Computed values

Au1 Ir1 Mn1 Pt1 (Pmmm) by r²SCAN+SOC (remark: not the ground state) => density of electronic states g(E) within roughly 0.2 eV on either side of the Fermi level 0.899 states/eV per atom, largest local spin magnetic moment μ_spin 3.998 μB, highest atom-resolved orbital moment m_L in absolute value 0.041 μB
Ca1 Ga3 Pd2 (P6/mmm) by optB88-vdW => density of electronic states g(E) within roughly 0.2 eV on either side of the Fermi level 0.484 states/eV per atom
As1 Cu3 Fe3 Sb2 (P6̄) by optB88-vdW (remark: not the ground state) => density of electronic states g(E) within roughly 0.2 eV on either side of the Fermi level 0.672 states/eV per atom, spin polarization near the Fermi level -32.78 %, largest local spin magnetic moment μ_spin 2.538 μB
FeB-type TiSi, -0.5% isotropic strain within the (001) plane by LAK => density of electronic states g(E) within roughly 0.2 eV on either side of the Fermi level 0.269 states/eV per atom
ordered W₀.₅Mo₀.₅Pt₂ (P4/mmm), +2.4% [001] uniaxial strain by OFR2 => density of electronic states g(E) within roughly 0.2 eV on either side of the Fermi level 0.660 states/eV per atom, uniaxial tensile stress (negative in compression) 7.147 GPa
Ba1 Cu1 Sn1 Zn1 (R3m) by TM => density of electronic states g(E) within roughly 0.2 eV on either side of the Fermi level 0.597 states/eV per atom, avg. Fermi velocity v_F 4.479 10⁵ m/s
ordered Zr₂In₀.₅Ga₀.₅ (I422) by HISS => density of electronic states g(E) within roughly 0.2 eV on either side of the Fermi level 0.800 states/eV per atom
Co1 Mn1 (Cmmm) by DFT (LDA) (remark: not the ground state) => density of electronic states g(E) within roughly 0.2 eV on either side of the Fermi level 1.714 states/eV per atom, largest local spin magnetic moment μ_spin 0.001 μB